{"formula": "RaAg2SnS4", "sg": "I222", "case": "(010) surface, 7.2 Å film", "xc": "DFT (r2SCAN)", "ionization potential [eV]": 5.87}